Computed values

At the r²SCAN+rVV10 level, HgAuSr2 [No. 225] shows an energy released on N2 uptake of 1.87 eV per molecule.
At the r2SCAN meta-GGA level, MnNiAs [P-62m] shows an energy released on N2 uptake of 1.16 eV per molecule and a first-step gravimetric N2 capacity of 3.0 %.
According to r2SCAN meta-GGA, AlAu5Li2 [No. 55] has an energy released on N2 uptake of 4.58 eV per molecule and a first-step gravimetric N2 capacity of 1.4 %.
At the r2SCAN meta-GGA level, α-MnAs [No. 194] shows an energy released on N2 uptake of 0.57 eV per molecule and a first-step gravimetric N2 capacity of 10.8 %.
According to r2SCAN meta-GGA, AlRh2Li [No. 225] has an energy released on N2 uptake of 2.80 eV per molecule and a first-step gravimetric N2 capacity of 1.7 %.